[GGA-PBEsol] monoclinic ordered Sn0.5Si0.5Se2 in C2: volume = 30.6 Å³/atom
[HSE06@PBE] orthorhombic Cd3TeS2 in Cmc21: computed smallest direct gap = 1.766 eV
[GGA-PBEsol] tetragonal YAu2 in I4/mmm: volume = 20.2 Å³/atom
[revPBE] tetragonal barium metatitanate, (100) plane strained biaxially by +1.5%: electron effective mass = 0.64 m_e [experiment: unstrained BaTiO3 (P4mm): electron mass 6.5 m_e]
[GGA-PBE] orthorhombic NbW in Cmmm, -0.75% uniaxial strain parallel to [010]: lowest optical phonon at the zone centre (negative if imaginary) = 160.4 cm⁻¹
[GLLB-SC] PbSiC2 in P3m1: hole mass (harmonic mean over directions) = 0.228 m_e
[GGA-PBE] orthorhombic WMo2 in Fmmm, in the unit cell of NbMo2: bulk modulus = 238 GPa
[PET-OMat-S (machine-learned potential)] tetragonal MnFeNi6 in P4/mmm: shear modulus (Hill average) = 93.20 GPa, Young's modulus (Hill average) = 236.4 GPa, elastic constant C11 = 242.6 GPa, elastic constant C12 = 132.0 GPa, elastic constant C13 = 134.9 GPa, elastic constant C33 = 243.4 GPa
[GGA-PBEsol] TiNbRu4IrAl3 in Amm2, -0.75% biaxial strain in the (100) plane: energy relative to the unstrained cell = 2.242 meV/atom, mean in-plane stress, positive in tension = -3.001 GPa
[PBE+D3(BJ)] trigonal ordered Hf0.5Zr0.5S2 in P-3m1, (0001) plane strained biaxially by +4.5%: lowest optical phonon at the zone centre (negative if imaginary) = 27.05 cm⁻¹
[PET-MAD-S 1.6 (machine-learned potential)] ZrNbN2 in P4/mmm: bulk modulus = 229 GPa
[GGA-PBEsol] monoclinic PtPdGeSi in Pm, +3% (010) biaxial strain, out-of-plane dimension fixed: mean distance to the nearest neighbour = 2.488 Å, shortest distance from Pd to its first shell of neighbours = 2.470 Å, longest distance from Pd to its first shell of neighbours = 3.138 Å